{"compound": "Zr2ON2", "space_group": "Ibca", "method": "r²SCAN", "net moment [μB per atom]": 0.00}